Simulation summary

According to ωB97M-V//ωB97X-D3(BJ), the gas-phase dissociation GaH2(OSiMe3)⁺ → GaH(OSiMe3) + H⁺ (remark: not checked against measurements) has an energy change on dissociation at 0 K of 7.86 eV.
At the ωB97M-V//ωB97X-D3(BJ) level, the gas-phase dissociation Ir(EtCp)(C2H4)⁻ → Ir(C2H4)⁻ + EtCp (remark: not checked against measurements; a ground state's spin is unsure; spin-contaminated) shows an energy change on dissociation at 0 K of 4.32 eV.